Crystal, Symmetry, System, Functional, Remark, Result
strontium calcium silver arsenide SrCaAgAs, #216, -, mTASK, -, hole effective mass (harmonic mean over directions) 0.116 m_0
intermetallic LaAu4Ag2, #139, -, DFT-PBEsol, -, atomic volume 19 Å^3/atom
intermetallic Mg3Pt2PdGa3, #189, -, DFT-HSE06, -, heat of formation -0.8 eV atom⁻¹
intermetallic V4MoAl, #123, -, r2SCAN+rVV10, -, atomic volume 14 Å^3/atom
zirconium indium carbide Zr2InC, #166, -, DFT-r2SCAN, -, basal-plane ρe-ph at 300 K 11.76 μΩ cm; ρph(300 K) along c 47.25 μΩ cm; EPC constant λ 0.216; electronic MFP λe (T = 300 K) 13.12 nm
rubidium cadmium phosphide RbCdP, #187, -, WC, -, calculated minimum direct energy gap 0.257 eV
Cd3Hg2SeTe4, #160, -, Stillinger-Weber (force field), -, bulk modulus B0 45 GPa
CdAsP, #5, -, DFT-PBEsol, without LO-TO splitting, highest-frequency Γ mode without LO–TO splitting 431 1/cm
intermetallic ZrTa2Hf3, #123, -, DFT-PBEsol, -, resistivity–mean free path product in the basal plane 4.779 10⁻¹⁶ Ω m²; ρ0λ along c 11.86 10⁻¹⁶ Ω m²; Voigt-Reuss-Hill Poisson ratio ν_VRH 0.429
CsSr2O6I, #148, -, DFT-r2SCAN, -, density 4.935 g cm⁻³; mean nearest-neighbour distance 2.113 Å; length of lattice vector a 6.449 Å; lattice parameter c 14.89 Å; average nearest-neighbor distance at the 6-coordinate Cs site 3.025 Å
cadmium tin oxide CdSnO2, #122, in the CdZnO2 lattice, MACE-MPA-0 (machine-learned potential), -, wavenumber of the lowest-lying optical phonon at the Brillouin zone centre (negative if imaginary) -164.3 1/cm
RuAu3, Pm-3m, -, DFT-r2SCAN, doubtful, density of states within about 0.2 eV of the Fermi energy 1.319 states/eV per atom